First-principles data

We ran ωB97X-D3(BJ) on the reactant complex of the gas-phase abstraction NbH3Cp2 + NH2 → NbH2Cp2 + NH3 (doublet spin state) and found that its length of the Nb–H bond that is cleaved in the reaction is 1.73 Å, its Nb-H MBO (bond broken on reaction) is 0.86, its N–H separation for the bond created by the reaction is 3.00 Å and its Mayer bond order for the nitrogen–hydrogen bond established in the course of the reaction is 0.00.